OH-terminated amorphous SiO2 (4.1 OH nm⁻²), reaction Mo(C6H6)2 → Mo(C6H6)* + C6H6, 1.45 nm² cell, gas at 10 Pa; transition-state theory on optB88-vdW//r2SCAN+rVV10 (remark: r2SCAN+rVV10 missed its lab check on sticking probabilities; a lower path may exist; one patch of a glass that a learned potential made; the products lie above the transition state; the slab has a lower form; with estimated vibrations); log10 of the rate constant of the reaction from the adsorbed state in s⁻¹ (250 °C): -2.5
amorphous HfO2 with 6.7 OH per nm², reaction HfCl4 → HfCl3* + Cl* at a full inhibitor layer of butylamine (bound by BuNH2 + OH* → C4H10N* + H2O; 4.2 per nm²), less one molecule per cell,, 1.19 nm² cell, gas at 10 Pa; transition-state theory on rev-vdW-DF2//r2SCAN+rVV10 (remark: not checked against measurements; an unconfirmed saddle; one patch of a glass that a learned potential made; with estimated vibrations); log10 of the rate constant of the reaction from the adsorbed state in s⁻¹ (250 °C): 8.7
a-Si3N4 with 4.3 NH2/nm² and 4.3 NH/nm², reaction Hf(NMe2)4 → HfC8H24N4* (in which the surface's N-Si bond parts; Hf(NMe2)4 = tetrakis(dimethylamido)hafnium), 1.16 nm² cell, gas at 10 Pa; transition-state theory on optB88-vdW//r2SCAN+rVV10 (remark: r2SCAN+rVV10 missed its lab check on sticking probabilities; its edge-sharing tetrahedra may be unusually reactive; one patch of a glass that a learned potential made; the adsorbed molecule has a nearly broken bond; the slab has a lower form; with estimated vibrations); log10 of the rate constant of the reaction from the adsorbed state in s⁻¹ (250 °C): 1.5
pristine Ru(0001), reaction [C2H5O]* + Hf(OtBu)4 → OtBu* + [C2H5O]Hf(OtBu)3 (Hf(OtBu)4 = tetrakis(tert-butoxo)hafnium) at a full inhibitor layer of ethanol (bound by EtOH → C2H5O* + ½ H2; 5.7 per nm²), less one molecule per cell,, 1.57 nm² cell, gas at 10 Pa; transition-state theory on optB88-vdW//r2SCAN+rVV10 (remark: not checked against measurements; an unconfirmed saddle; with estimated vibrations); log10 of the rate constant of the reaction from the adsorbed state in s⁻¹ (250 °C): -7.6
bare Co(0001), reaction Ru(tmm)(CO)3 → C7H5O3Ru* + H* (by C-H scission; Ru(tmm)(CO)3 = tricarbonyl(trimethylenemethane)ruthenium) at a full inhibitor layer of (dimethylamino)trimethylsilane (bound by SiMe3(NMe2) → SiC5H14N* + ½ H2; 2.0 per nm²), 1.47 nm² cell, gas at 10 Pa; transition-state theory on optB88-vdW//r2SCAN+rVV10 (remark: not checked against measurements; from a constrained structure, not a true saddle; the inhibitors move aside, over an unknown barrier; the top may be a constrained point on the way into the layer; with estimated vibrations); log10 of the rate constant of the reaction from the adsorbed state in s⁻¹ (250 °C): 5.1
OH-terminated amorphous Al2O3 (7.2 OH nm⁻²), reaction [C5H7O2]* + MoCl5 → Cl* + [C5H7O2]MoCl4* at a full inhibitor layer of acetylacetone (enol) (bound by Hacac + OH* → C5H7O2* + H2O; 3.6 per nm²), less one molecule per cell,, 1.11 nm² cell, gas at 10 Pa; transition-state theory on HSE06-D3(BJ)//r2SCAN+rVV10 (remark: not checked against measurements; an unconfirmed saddle; its electronic state is in doubt; one patch of a glass that a learned potential made; the slab has a lower form; with estimated vibrations); log10 of the rate constant of the reaction from the adsorbed state in s⁻¹ (400 °C): -4.1
pristine W(110), reaction [C3H9O3Si]* + Hf(NMe2)4 → NMe2* + [C3H9O3Si]Hf(NMe2)3* (Hf(NMe2)4 = tetrakis(dimethylamido)hafnium) at a full inhibitor layer of trimethoxy(phenyl)silane (bound by SiPh(OMe)3 → SiC9H13O3* + ½ H2; 1.3 per nm²), 1.48 nm² cell, gas at 10 Pa; transition-state theory on rev-vdW-DF2//r2SCAN+rVV10 (remark: not checked against measurements; from a constrained structure, not a true saddle; with estimated vibrations); log10 of the rate constant of the reaction from the adsorbed state in s⁻¹ (250 °C): -2.8
pristine Mo(110), reaction [C5H7O2]* + Hf(NMe2)4 → NMe2* + [C5H7O2]Hf(NMe2)3* (Hf(NMe2)4 = tetrakis(dimethylamido)hafnium) at a full inhibitor layer of acetylacetone (enol) (bound by Hacac → C5H7O2* + ½ H2; 3.3 per nm²), 1.54 nm² cell, gas at 10 Pa; transition-state theory on optB88-vdW//r2SCAN+rVV10 (remark: not checked against measurements; a higher saddle may lie on the way; an unconfirmed saddle; with estimated vibrations); log10 of the rate constant of the reaction from the adsorbed state in s⁻¹ (250 °C): -18.4
pristine Cu(111), reaction [C2H3O2]* + HfCp(NMe2)3 → NMe2* + [C2H3O2]Hf(C5H5)(NMe2)2* (HfCp(NMe2)3 = (cyclopentadienyl)tris(dimethylamido)hafnium) at a full inhibitor layer of acetic acid (bound by AcOH → C2H3O2* + ½ H2; 6.7 per nm²), less one molecule per cell,, 1.48 nm² cell, gas at 10 Pa; transition-state theory on optB88-vdW//r2SCAN+rVV10 (remark: not checked against measurements; an unconfirmed saddle; with estimated vibrations); log10 of the rate constant of the reaction from the adsorbed state in s⁻¹ (250 °C): -2.1
AlN(0001), with NH2 on three in four of the top Al atoms and NH3 on the rest, carrying the product of N-H* + Mo(NtBu)2(NMe2)2 → N-Mo(NtBu)2(NMe2)* + HNMe2, reaction Mo(NtBu)2(NMe2)* + H2 → MoH(NtBu)(NHtBu)(NMe2)*, 1.00 nm² cell, gas at 10 Pa; transition-state theory on ωB97M-V//r2SCAN+rVV10 (remark: not checked against measurements; the polar slab has an unscreened field; the precursor's own reaction is doubtful; with estimated vibrations); log10 of the rate constant of the reaction from the adsorbed state in s⁻¹ (250 °C): -11.1
bare TiN(100) slab, reaction [C6H5N]H* + Ru(EtCp)(dmpd) → [C6H5N]Ru(EtCp)* + Hdmpd (Ru(EtCp)(dmpd) = (2,4-dimethylpentadienyl)(ethylcyclopentadienyl)ruthenium) at a full inhibitor layer of aniline (bound by aniline → C6H6N* + ½ H2; 4.5 per nm²), 1.78 nm² cell, gas at 10 Pa; transition-state theory on optB88-vdW//r2SCAN+rVV10 (remark: not checked against measurements; from a constrained structure, not a true saddle; its electronic state is in doubt; with estimated vibrations); log10 of the rate constant of the reaction from the adsorbed state in s⁻¹ (250 °C): -54.4
amorphous MoO3 with 4.1 OH/nm² (model of the native oxide on Mo), reaction aniline → NHPh* + H* (by N-H scission), 1.46 nm² cell, gas at 10 Pa; transition-state theory on optB88-vdW//r2SCAN+rVV10 (remark: r2SCAN+rVV10 missed its lab check on sticking probabilities; a spin crossing wasn't calculated; an electron probably moves on adsorption; its electronic state is in doubt; one patch of a glass that a learned potential made; the adsorbed molecule is an ion; the path was followed in a higher electronic state; with estimated vibrations); log10 of the rate constant of the reaction from the adsorbed state in s⁻¹ (250 °C): -0.6